DFT results

r2SCAN with HSE06 band edges gives an osmium self-interstitial (Os<sub>i</sub>) in lithium magnesium osmium hydride LiMg<sub>4</sub>Os<sub>2</sub>H<sub>13</sub> [P6<sub>3</sub>/mmc, #194] (in equilibrium with the phases into which the crystal would decompose) (remark: further charges may be stable) an E<sub>form</sub> at the VBM (q = -2) of 9.22 eV.